Calculations on a Ga atom (bonded to 5 O; 2.14 Å from the defect) at an O vacancy (charge +2; the missing O was bonded to 3 Ga; nearest metals Ga at 1.7 Å, Ga at 2.1 Å, Ga at 2.7 Å, Ga at 2.7 Å and In at 3.3 Å) in amorphous InGaZnO$_{4}$ quenched at 3 K/ps with r2SCAN (remark: such values missed their lab check; a learned potential made the glass; includes a lasting rearrangement of the glass) yield a ⁷¹Ga C_Q of -22.5 MHz and a η$_{Q}$ of 0.71.
Calculations on interstitial molecular O$_{2}$ in amorphous indium gallium oxide (In:Ga = 1:1) (at a void-edge site hosting molecular O$_{2}$ (S = 1) at q = 0, neither O coordinated to a metal, E$_{F}$ = E$_{C}$, O$_{2}$ gas reference) with DD-PBE0 (remark: a learned potential made the glass; not checked against measurements, and a related check on crystals missed; without dispersion; one site in one model) yield an energy required to form the defect in charge state 0 of 0.96 eV, an energy required to form the defect in charge state -1 of 0.16 eV and an energy required to form the defect in charge state -2 of -0.01 eV.
With a mean-field microkinetic model on rev-vdW-DF2 (worse than guessing on published processes), we obtain for thermal ALD of Al3Sc on Al/Sc-terminated Al3Sc(111) from Sc(acac)3, then Al(CH3CH(CH2)CH3)3 (doses: 10 Pa for 2 s then 100 Pa for 10 s, with 5 s purges, acac: acetylacetonate) (remark: this model missed its lab check; the model has no sink for the precursor's carbon, so any that stays limits growth; no growth of Al3Sc, with solid Al2O3 favoured; that may be false, as this functional puts deposition too far uphill; not yet steady) a net Al GPC at 100 °C of 0.14 atoms/nm² and a net Sc GPC at 100 °C of 0.00 atoms/nm².
With PBEsol ΔSCF on r2SCAN+rVV10 geometries, we obtain for a Si atom (in C2H7NSi; bonded to H and N, and to 2 O of the surface) of the adsorbed product of the step O-H* + O-SiH(NMe2)2* → (O)2SiH(NMe2)* + HNMe2 (earlier: SiH(NMe2)3 binds at O-H and loses NMe2 as HNMe2) on amorphous SiO2 with 4.1 OH per nm² (coverage 0.69 per nm²) (remark: its lab check passed, but had no case like this; one small patch, and a learned potential made the glass; the surface is metastable, as it has a lower form; the product may have lower forms) a Si 2p3/2 binding energy (referenced to the vacuum level of the adsorbate-free surface, calibrated to one measured line) of 107.61 eV and a binding energy offset of the silicon 2p3/2 photoemission peak from the substrate's own peak of -0.97 eV.
With DLPNO-CCSD(T)/CBS//B3LYP-D4 plus ωB97M-V/SMD solvation, we obtain for the aqueous cleavage of the Si-N bond of SiCl(OH)2-NHSiH3 (a cluster model of nitride with leftover Cl) by water (associative route in pure H₂O, 3 explicit waters in addition to the reactants) (remark: this method missed its lab check) a Gibbs energy ΔG of the post-reactive complex relative to the reactants at infinite separation (25 °C) of -17.5 kJ mol⁻¹.
Calculations on the reaction MoH2Cp2* + O* → MoH2(Cp)* + cyclo[CH(O)CHCHCHCH]* on Mo(110) with RPBE//rev-vdW-DF2 (remark: a lower minimum lies just before the saddle) yield an activation energy E$_{a}$ (reference: reactants adsorbed separately) of 1.04 eV.
With r2SCAN+rVV10, we obtain for one NH3 molecule in porous organosilicate glass (SiCOH) with a CH3:Si ratio of 2:3 (Si$_{27}$C$_{18}$O$_{45}$H$_{54}$ model) (in the limiting constriction of one cell, whose centre lies 1.75 Å from the nearest atom of the undistorted network, shortest contact 2.25 Å for H···H) (remark: not checked against measurements; the glass is a bond-switching model; one of the path's saddles is unconfirmed, so the barrier may be too low) a gas permeation barrier, taken as the maximum insertion energy along the easiest path through the glass with respect to the free gas of -0.16 eV, an E$_{a}$ for diffusion (highest transition state on the easiest route through the glass vs. the most stable site) of 0.19 eV and a change in the permeation barrier due to zero-point motion of 0.04 eV.
With ωB97M-V without VV10//ωB97X-D3(BJ), we obtain for gaseous WCp(CO)(NO) (name: carbonyl(cyclopentadienyl)(nitrosyl)tungsten) (remark: a ground state's spin is unsure) a permanent dipole moment of 4.86 D.
With PBEsol, we obtain for perovskite-structured BiScO$_{3}$ (space group R3c, zero stress, pseudocubic axes with a ≤ b ≤ c) (remark: the same calculation in r2SCAN+rVV10 missed its lab check; the cell is polar, so this may be a frozen ferroelectric's response) a soft-mode frequency ω$_{s}$ in the a direction of 78 1/cm, a soft TO mode frequency for E ∥ b of 78 1/cm, a soft-mode wavenumber along c of 79 1/cm, an a-axis soft-mode contribution normalized to the a-axis ionic dielectric constant of 0.19, a soft-mode share of the b-axis lattice permittivity of 0.19 and a soft-mode fraction of the ionic dielectric constant along c of 0.26.
With r2SCAN on HSE06 geometries, we obtain for a selenium–vacancy defect pair (SeSi–VSi) in Si (charge state 0, S = 1, approximately C_3v symmetry) (remark: such values missed their lab check; the ground state is unsure; not corrected for spin contamination) a spin-spin contribution to the zero-field splitting D of 597 MHz and an unsigned ZFS E value (electron spin dipolar term only) of 0.00 MHz.
Calculations on β-phase Ga$_{2}$O$_{3}$ (C2/m) at a doping level of 3.2×10²¹ cm⁻³ (Ce substituting for 8.33% of the Ga atoms) (neutral impurity under periodic boundary conditions, site surrounded by 6 O, cell held at the undoped r2SCAN lattice, without spin-orbit coupling) with LAK on r2SCAN geometries (remark: not checked against measurements; dopant states pin the Fermi level, so the carrier count is an estimate) yield a Fermi level relative to the conduction band minimum of 0.437 eV.
With rev-vdW-DF2//r2SCAN+rVV10, we obtain for the reaction O-[C5H13O2Si]* + Hf(NMe2)4 → O-Hf(NMe2)3* + [C5H13O2Si]NMe2 (Hf(NMe2)4 = tetrakis(dimethylamido)hafnium) at a full inhibitor layer of trimethoxy(propyl)silane (bound by Si(nPr)(OMe)3 + H* → SiC5H13O2* + CH4O; 2.0 per nm²) on amorphous TiO$_{2}$ surface with an OH density of 4.1 nm⁻² (cell footprint 1.46 nm²) (remark: not checked against measurements; from a constrained structure, not a true saddle; one patch of a glass that a learned potential made) a transition-state energy referenced to the reactants at infinite separation of 0.22 eV and an activation barrier relative to the adsorbed state of 1.02 eV.
With r2SCAN, we obtain for an O atom (bonded to 1 In and 2 Ga at 1.82 to 2.08 Å) in amorphous In-Ga mixed oxide with a molar In-to-Ga ratio of 1:5 (quenched, defect-free, sample ID 1) (remark: such values missed their lab check; a learned potential made the glass) a ¹⁷O QCC (C_Q) of 4.77 MHz and a η$_{Q}$ of 0.89.
With PBE0-D3(BJ), we obtain for the gas-phase reaction Pd(C5Me5)2 → Pd(C5Me5) + C5Me5 (remark: a ground state's spin is unsure) a min. d(Pd-C) to the dissociating ligand, reactant structure of 2.151 Å, a r$_{max}$(Pd–C), leaving ligand, reactant of 2.665 Å, a summed Wiberg-Mayer bond order to the departing ligand of 0.90, a net Bader charge on the leaving group in the reactant of -0.17 e and a ΔE$_{elec}$ for dissociation into unrelaxed fragments of 297 kJ mol⁻¹.
With ωB97M-V//ωB97X-D3(BJ), we obtain for the gas-phase dissociation GaMe2(NC4H8)⁻ → GaMe2 + NC4H8⁻ (ligand: pyrrolidino) (remark: not checked against measurements; the ion is at best metastable) an E$_{diss}$ at 0 K of 2.65 eV.
Calculations on Cr3Si-type V$_{3}$As (r²SCAN geometry) with r2SCAN+SOC + Boltzmann transport with a constant mean free path (remark: the same calculation in r2SCAN missed its lab check) yield an ordinary R$_{H}$ (295 K, B → 0) of 7.59 ×10⁻¹⁰ m³/C.
With rev-vdW-DF2//r2SCAN+rVV10, we obtain for the reaction Ru(dmpd)2 → C14H21Ru* + H* (by C-H scission; Ru(dmpd)2 = bis(2,4-dimethylpentadienyl)ruthenium) at a full inhibitor layer of (dimethylamino)trimethylsilane (bound by SiMe3(NMe2) → SiC5H14N* + ½ H2; 1.9 per nm²) on bare Ru(0001) (1.57 nm² cell) (remark: not checked against measurements; an unconfirmed saddle; the inhibitors move aside, over an unknown barrier) a transition-state energy referenced to the reactants at infinite separation of 1.04 eV, an activation barrier relative to the adsorbed state of 1.19 eV and a change in transition-state energy on inhibition, inhibited minus uninhibited, most favourable site on each surface of 4.00 eV.
With r2SCAN-D4//ωB97X-D3(BJ), we obtain for the gas-phase ion-pair formation e⁻ + SnMeI3 → SnMeI2⁺ + I⁻ + e⁻ (remark: not checked against measurements) a 0 K thermochemical limit for the reaction of 6.77 eV.
Calculations on gaseous GeMe3(NCO) (name: (isocyanato)trimethylgermane) with r2SCAN-D4//ωB97X-D3(BJ) (remark: not checked against measurements; the ion is at best metastable) yield a vertical electron detachment energy of the anion of 1.05 eV.
With HSE06 on r2SCAN geometries, we obtain for an O atom (bonded to 3 In and 1 Zn; 3.16 Å from the defect) at an O vacancy (charge +2; the missing O was bonded to 1 In and 2 Zn; nearest metals Zn at 2.2 Å, Zn at 2.3 Å, In at 2.4 Å, Zn at 3.1 Å and In at 3.1 Å) in amorphous indium gallium zinc oxide with an atomic ratio of In:Ga:Zn = 2:1:3 (remark: such values missed their lab check; a learned potential made the glass) a ¹⁷O QCC (C_Q) of 4.88 MHz.
Calculations on an ordered monolayer of the amine C18H39N (R-NH2 → RNH2*, R = octadecyl) on bare (110)-oriented tungsten surface (molecular coverage 4.04 nm⁻², 2 per periodic cell) with rev-vdW-DF2 (remark: this kind of calculation missed its lab check; such changes were mostly too negative) yield a work-function modification Δϕ due to the coating of -2.71 eV.
Calculations on the aqueous cleavage of the Si-O bond of SiH3-OH by HF (3 further explicit waters, etchant at 1 mol/L, associative path) with PBE0-D3(BJ)/SMD//B3LYP-D4 (remark: this method missed its lab check) yield a Gibbs energy change ΔG for forming the prereaction complex from the separated reactants at 25 °C of 12.4 kJ mol⁻¹, a G$_{rel}$ of the 1st intermediate (adduct, T = 25 °C, referenced to separated reactants) of 49.6 kJ mol⁻¹, a relative free energy at 25 °C of the adduct formed as the second intermediate, with the sum of the isolated reactants set to zero of 11.9 kJ mol⁻¹ and a Gibbs energy ΔG of the post-reactive complex relative to the reactants at infinite separation (25 °C) of 10.7 kJ mol⁻¹.
Calculations on non-polar orthorhombic (Pbcn) HfO2 with Ce on 12.5% of the cation sites, with the dopants clustered on neighbouring sites (Hf$_{28}$Ce$_{4}$O$_{64}$ periodic cell, no epitaxial constraint, relaxed lattice) with r2SCAN+rVV10 yield a Q$_{Bader}$(Ce), mean of 2.43 e, a Q$_{Bader}$(Hf), mean of 2.74 e and a Q$_{Bader}$(O), mean of -1.35 e.
With rev-vdW-DF2, we obtain for Co(CH$_{2}$CHCH$_{2}$)(CO)$_{3}$ adsorbed on the (111) facet of CoSi$_{2}$ with Si as the terminating layer (remark: this method missed its lab check; an adsorbed state has a lower form, perhaps behind a barrier) a ΔE$_{ads}$ (negative for stable adsorption) of -0.56 eV and a formation energy referenced to solid Co and gas-phase CH$_{4}$, H$_{2}$O and H$_{2}$ of 8.49 eV.